DFT results

When chalcopyrite CdSiAs2 is calculated with r2SCAN, the isotropic shear modulus μ (Hill approximation) is 34.83 GPa, the Young's modulus E in the Hill approximation is 89.41 GPa, the elastic stiffness constant C11 is 105.5 GPa, the elastic stiffness constant C12 is 49.81 GPa, the elastic stiffness constant C13 is 55.23 GPa and the elastic stiffness constant C33 is 89.25 GPa.
We ran PET-MAD-S 1.6 (machine-learned potential) on Ga3PAsSb (P3m1) and found that its volume per atom is 24 Å^3/atom.
When In4Al2NSbAs4 (Pm) (+1.5% uniaxial strain along [100], other dimensions held) is calculated with PBEsol, the strain energy is 1.829 meV atom⁻¹ and the σ (uniaxial, tension positive) is 1.562 GPa.
When Ba3PtO4 (I4/mmm) (-0.5% biaxial strain in the (001) plane) is calculated with LDA, the calculated smallest direct gap is 1.667 eV.